Computed values

hafnium palladium aluminum antimonide Hf₂Pd₂AlSb in I4̄2d, C_{Sb} defect, growth conditions most conducive to defect formation by r2SCAN with HSE06 band edges -> defect formation energy at mid-gap 6.27 eV